HSE predicts that a (110)-cut slab of GaPdBa (about 10 Å thick (on the ordered crystal's own axes), with Sr for the outermost Ba) has an electronic density of states near the Fermi level (within about 0.2 eV) of 0.515 states/eV per atom.
optPBE-vdW predicts that the (1 0 0) face of monoclinic SnTe<sub>5</sub> (P2/m, no. 10) (11.0 Å film) has an electronic density of states near the Fermi level (within about 0.2 eV) of 0.714 states/eV per atom.
HSE gives the (11-20) surface of BaPdNiZn (R3m) (8.6 Å film) an electronic density of states near the Fermi level (within about 0.2 eV) of 0.393 states/eV per atom.
HSEsol predicts that HfVS2Se2 (Cm) has an electronic density of states near the Fermi level (within about 0.2 eV) of 0.215 states/eV per atom, a spin polarisation near the Fermi level of 55.46 % and a maximum local spin moment of 1.520 Bohr magnetons.
PBEsol+SOC gives orthorhombic Ir<sub>2</sub>TbB<sub>2</sub> (Fddd, no. 70) an electronic density of states near the Fermi level (within about 0.2 eV) of 1.677 states/eV per atom, a maximum local spin moment of 5.614 Bohr magnetons and a magnitude of the largest atomic orbital magnetic moment of 1.738 Bohr magnetons.
r2SCAN+D4 gives the (1 1 0) face of tetragonal Ga<sub>2</sub>Mg<sub>4</sub>N (I4<sub>1</sub>/amd, no. 141) (7.5 Å film) (remark: doubtful) an electronic density of states near the Fermi level (within about 0.2 eV) of 0.408 states/eV per atom.
r²SCAN predicts that the (10-10) face of rhombohedral GaAuPd<sub>2</sub>Sc<sub>4</sub> (R-3m, no. 166) (6.7 Å film) has an electronic density of states near the Fermi level (within about 0.2 eV) of 0.613 states/eV per atom.
r²SCAN predicts that the (0 0 1) face of monoclinic Pd<sub>10</sub>Mn (C2/m, no. 12) (5.9 Å film) has an electronic density of states near the Fermi level (within about 0.2 eV) of 1.189 states/eV per atom, a spin polarisation near the Fermi level of -21.62 % and a maximum local spin moment of 4.210 Bohr magnetons.
GGA-PBEsol gives tetragonal Ir<sub>2</sub>MnHf<sub>3</sub> (P4/mmm, no. 123) an electronic density of states near the Fermi level (within about 0.2 eV) of 0.429 states/eV per atom.
DFT-LDA gives the (11-20) face of rhombohedral Mo<sub>3</sub>Ti<sub>2</sub> (R-3m, no. 166) (8.8 Å film) an electronic density of states near the Fermi level (within about 0.2 eV) of 1.012 states/eV per atom.
r2SCAN+rVV10 gives the (1 1 0) face of tetragonal Ni<sub>4</sub>CoFe<sub>5</sub> (P4/m, no. 83) (7.9 Å film) an electronic density of states near the Fermi level (within about 0.2 eV) of 0.778 states/eV per atom, a spin polarisation near the Fermi level of -57.92 % and a maximum local spin moment of 3.252 Bohr magnetons.
TM gives tetragonal ZnRh<sub>2</sub>Mo (P4/mmm, no. 123) an electronic density of states near the Fermi level (within about 0.2 eV) of 0.605 states/eV per atom and a mean carrier speed at the Fermi energy of 5.374 10⁵ m/s.